{"formula": "La6ZnIn", "sg": "I4/mmm", "xc": "r²SCAN", "mean Bader charge (La) [e]": 0.45, "mean Bader charge (Zn) [e]": -1.17, "mean Bader charge (In) [e]": -1.54}
{"formula": "Ta-Mo-Fe compound TaMoFe4", "sg": "F-43m", "xc": "r²SCAN", "mean Bader charge (Ta) [e]": 1.00, "mean Bader charge (Mo) [e]": 0.12, "mean Bader charge (Fe) [e]": -0.28}
{"formula": "C4H8AgNO4S2", "sg": "P21/c", "xc": "r2SCAN+rVV10", "mean Bader charge (Ag) [e]": 0.57, "mean Bader charge (C) [e]": 0.05, "mean Bader charge (O) [e]": -0.73, "mean Bader charge (N) [e]": 0.87, "mean Bader charge (H) [e]": 0.16, "mean Bader charge (S) [e]": 0.02}
{"formula": "Zn2CsHP2O8", "sg": "Cmce", "xc": "r²SCAN", "mean Bader charge (Cs) [e]": 0.93, "mean Bader charge (Zn) [e]": 1.41, "mean Bader charge (H) [e]": 0.66, "mean Bader charge (P) [e]": 3.87, "mean Bader charge (O) [e]": -1.52}
{"formula": "Ba5Sb", "sg": "P4/mmm", "xc": "r²SCAN", "mean Bader charge (Ba) [e]": 0.37, "mean Bader charge (Sb) [e]": -1.82}
{"formula": "potassium gold iodide K3AuI2", "sg": "Immm", "xc": "r2SCAN+rVV10", "mean Bader charge (K) [e]": 0.82, "mean Bader charge (Au) [e]": -0.82, "mean Bader charge (I) [e]": -0.82}
{"formula": "AgSbSe2F6", "sg": "C2/c", "xc": "r²SCAN", "mean Bader charge (Ag) [e]": 0.74, "mean Bader charge (Sb) [e]": 3.39, "mean Bader charge (Se) [e]": 0.10, "mean Bader charge (F) [e]": -0.72}
{"formula": "lanthanum scandium palladium germanide La2ScPd3Ge4", "sg": "P-4m2", "xc": "r²SCAN", "mean Bader charge (La) [e]": 1.58, "mean Bader charge (Sc) [e]": 1.54, "mean Bader charge (Pd) [e]": -0.88, "mean Bader charge (Ge) [e]": -0.52}
{"formula": "Li3Tl2RhO6", "sg": "C2/m", "xc": "r²SCAN", "mean Bader charge (Li) [e]": 0.91, "mean Bader charge (Tl) [e]": 1.42, "mean Bader charge (Rh) [e]": 1.38, "mean Bader charge (O) [e]": -1.16}
{"formula": "yttrium magnesium ruthenium boride Y2MgRu5B2", "sg": "P4/mbm", "xc": "r²SCAN", "mean Bader charge (Y) [e]": 1.62, "mean Bader charge (Mg) [e]": 1.54, "mean Bader charge (Ru) [e]": -0.82, "mean Bader charge (B) [e]": -0.35}
{"formula": "BaMgPdGa2", "sg": "Imm2", "xc": "r²SCAN", "mean Bader charge (Ba) [e]": 1.21, "mean Bader charge (Mg) [e]": 1.44, "mean Bader charge (Pd) [e]": -1.36, "mean Bader charge (Ga) [e]": -0.65}
{"formula": "Ca-Au-Sn compound Ca3Au3Sn", "sg": "C2/m", "xc": "r²SCAN", "mean Bader charge (Ca) [e]": 1.41, "mean Bader charge (Au) [e]": -1.35, "mean Bader charge (Sn) [e]": -0.18}